First-principles data

[DD-PBE0 on HSE06 geometries] 3C-SiC, boron-boron pair (B_C–B_C), 3C polytype, charge -1, spin 1/2, about C2v symmetry, nucleus: Si with 3 C at 1.89 to 1.91 Å and 1 B at 1.96 Å, 1.96 Å from the atom with the most spin, mean of 2 alike (remark: the isotropic part lacks core polarization): isotropic ²⁹Si hyperfine coupling a = -55.9 MHz, axial ²⁹Si hyperfine coupling b (A∥ = a + 2b) = -11.8 MHz
[PBEsol on HSE06 geometries] diamond cubic Si (Fd-3m), S on Si's site next to Te on Si's site, charge +1, spin 1/2, about Cs symmetry, nucleus: Si with 1 S at 2.29 Å and 3 Si at 2.33 to 2.36 Å, 3.97 Å from the atom with the most spin (remark: probably depends on the cell's size; sensitive to the k-mesh; the isotropic part lacks core polarization): isotropic ²⁹Si hyperfine coupling a = -12.1 MHz, axial ²⁹Si hyperfine coupling b (A∥ = a + 2b) = -6.00 MHz